Within r2SCAN+rVV10, Ba/Mo co-substituted ZrO2 (monoclinic, P21/c) with cation fractions of 3.12% and 3.12%, respectively (σ = 0, single SQS configuration, Zr30BaMoO64) is found to have an effective coordination number of O of 3.3 and an average length of bonds to O of 2.135 Å.
Within r2SCAN+rVV10, Al/Cl co-substituted tetragonal Hf0.5Zr0.5O2 of space group P42/nmc, with Al on 6.25% of cation sites and Cl on 3.12% of anion sites (σ = 0, single SQS configuration, Hf15Zr15Al2O62Cl2) is found to have an effective coordination number of O of 3.0, an average length of bonds to O of 2.102 Å, an effective coordination number of Cl of 3.4 and an average length of bonds to Cl of 2.522 Å.
Within r2SCAN+rVV10, Hf0.75Zr0.25O2 + 12.5 at.% Al (cation basis), orthorhombic Pbca, antipolar, with 3.12% of O sites empty to balance the dopant charge (σ = 0, single SQS configuration, Hf21Zr7Al4O62) is found to have an effective coordination number of O of 3.2 and an average length of bonds to O of 2.090 Å.
layered hexagonal (held flat) Al0.75Sc0.25N with C on 2.08% of the anion sites and O on 2.08% of the anion sites (σ = 0, single SQS configuration, Al36Sc12CN46O) was studied in r2SCAN+rVV10, where its effective coordination number of O equals 3.4, its average length of bonds to O equals 1.968 Å, its effective coordination number of C equals 4.9 and its average length of bonds to C equals 2.032 Å.
polar orthorhombic (Pca21) Hf0.5Zr0.5O2 with Mg on 6.25% of the cation sites and compensating vacancies on 3.12% of the O sites (clamped to the polar phase's (111) plane at 0% biaxial strain, in its own lowest orientation, one quasi-random Hf15Zr15Mg2O62 cell) was studied in r2SCAN+rVV10, where its effective coordination number of O equals 3.4 and its average length of bonds to O equals 2.129 Å.
antipolar o-ZrO2 (Pbca) with 3.12% of cation sites occupied by Sr and 6.25% by Nb (σ = 0, single SQS configuration, Zr29Nb2SrO64) was studied in r2SCAN+rVV10, where its effective coordination number of O equals 3.4 and its average length of bonds to O equals 2.140 Å.
Within r2SCAN+rVV10, strontium-doped Hf0.5Zr0.5O2 in the polar Pca2_1 phase, Sr on 6.25% of cation sites with compensating V_O on 3.12% of O sites (film constrained in plane to the (001) net of the polar phase, biaxially strained by 0%, own lowest-energy orientation, alloy modeled by one Hf15Zr15Sr2O62 SQS) is found to have an effective coordination number of O of 3.3 and an average length of bonds to O of 2.134 Å.
Within r2SCAN+rVV10, polar orthorhombic (Pca21) HfO2 with Al on 6.25% of the cation sites and W on 3.12% of the cation sites (σ = 0, single SQS configuration, Hf29Al2WO64) is found to have an effective coordination number of O of 3.3 and an average length of bonds to O of 2.103 Å.
Within r2SCAN+rVV10, tetragonal P42/nmc Hf0.25Zr0.75O2 with Ti substituting 3.12% of the cations (σ = 0, single SQS configuration, Zr24Hf7TiO64) is found to have an effective coordination number of O of 3.2 and an average length of bonds to O of 2.138 Å.
the antipolar Pbca polymorph of Hf0.5Zr0.5O2 containing 6.25% yttrium in its cation sublattice and 3.12% hydrogen in its anion sublattice (σ = 0, single SQS configuration, Hf15Zr15Y2O62H2) was studied in r2SCAN+rVV10, where its effective coordination number of O equals 3.4, its average length of bonds to O equals 2.142 Å, its effective coordination number of H equals 3.0 and its average length of bonds to H equals 2.158 Å.
Sc+W co-substituted ZrO2 with the tetragonal P42/nmc structure (cation-site fractions: 12.5% Sc, 6.25% W) (σ = 0, single SQS configuration, Zr26Sc4W2O64) was studied in r2SCAN+rVV10, where its effective coordination number of O equals 3.2 and its average length of bonds to O equals 2.115 Å.
La+V co-substituted HfO2 with the tetragonal P42/nmc structure (cation-site fractions: 6.25% La, 6.25% V) (σ = 0, single SQS configuration, Hf28La2V2O64) was studied in r2SCAN+rVV10 (remark: the tetragonal cell is distorted, and is tetragonal only on average), where its effective coordination number of O equals 3.0 and its average length of bonds to O equals 2.090 Å.
antipolar o-ZrO2 (Pbca) with 6.25% of cation sites occupied by Si and 6.25% by Ce (σ = 0, single SQS configuration, Zr28Si2Ce2O64) was studied in r2SCAN+rVV10, where its effective coordination number of O equals 3.1 and its average length of bonds to O equals 2.096 Å.